Calculated properties

PdCoFe2(110) (No. 123), 3.9 Å thick layer by PBE => net moment 2.01 μB per atom